## monoclinic HfO₂, C_O center, O site, CN = 3 (Hf), d_avg = 2.08 Å, M = 1 μB (q = +1), 0 μB (q = 0), metastable at q = 0
r2SCAN + one-dimensional multiphonon theory with HSE06 coupling results
remark: it has rearranged away from the named sites; one charge is never the lowest (negative U); the carrier changes its orbital on the way; other routes probably dominate; depends on where the coupling is taken; such values missed their lab check badly, and real capture can be far faster
direct multiphonon electron capture cross-section at room temperature, charge state +1: 7.1e-17 cm²